Computed values

Task: estimate the rev-vdW-DF2 result for the reaction MoCp(CO)2(NO)* → MoCp(CO)(NO)* + CO* on Mo(110) (remark: this method puts whole depositions too far uphill).
Answer: energy of reaction with all species adsorbed separately -0.04 eV

Q: What does rev-vdW-DF2//r2SCAN+rVV10 give for the reaction MoCl5 → MoCl4* + Cl* at a full inhibitor layer of 3-hexyne (bound by hexyne → C6H9* + ½ H2; 3.2 per nm²) on clean ruthenium (0001) surface (lateral cell area: 1.57 nm²) (remark: not checked against measurements; a product has no bond to the surface, and might desorb)?
A: The energy change of reaction from isolated reactants to adsorbed products is -1.40 eV.

Task: estimate the RPBE//r2SCAN+rVV10 result for the reaction Cl* + H* → HCl(g) (recombinative desorption) at neighbouring atoms of two dimers in one row (Si-Cl and Si-H) on otherwise H-covered Si(001)-2×1, with one C atom just under the site (2.36 nm² cell) (remark: not checked against measurements).
Answer: reaction energy with products at infinite separation 2.77 eV, reaction energy to the adsorbed products, before desorption 2.79 eV and energy of desorption of the gaseous product -0.03 eV

Q: What does rev-vdW-DF2 give for the surface step W(CH3)* + H* → W* + CH4* on a W(110) surface (remark: this method puts whole depositions too far uphill)?
A: The energy of reaction with all species adsorbed separately is 0.50 eV.

Q: What does rev-vdW-DF2 give for CH3C(O)CC(CH3)O* + O* -> CH3C(O)CC(CH2)O* + OH* on Ir (211) (remark: not checked against measurements)?
A: The energy of reaction with all species adsorbed separately is 0.17 eV.

Task: estimate the optB88-vdW//rev-vdW-DF2 result for the reaction Rh(CH3)F5* → RhF5* + CH3* on Rh(111) (remark: this method puts whole depositions too far uphill).
Answer: energy of reaction with all species adsorbed separately -0.41 eV

Q: What does r2SCAN on r2SCAN+rVV10 geometries give for the reaction Si-N + HF → Si-F + H-N of one molecule with one Si-N bond in a-Si4O5N2 (lowest of all such bonds tested) (remark: the same calculation in r2SCAN+rVV10 missed its lab check on reaction energies; a learned potential made the glass)?
A: The ΔrE relative to the infinitely separated molecule and glass, negative if exoergic is -2.79 eV.

Q: What does rev-vdW-DF2//r2SCAN+rVV10 give for the reaction Si(nPr)(OMe)3 → C6H15O3Si* + H* (by C-H scission; Si(nPr)(OMe)3 = trimethoxy(propyl)silane) on clean C54-TiSi2(001) (lateral cell area: 1.57 nm²) (remark: not checked against measurements; the slab has a lower form)?
A: The energy change of reaction from isolated reactants to adsorbed products is -1.11 eV.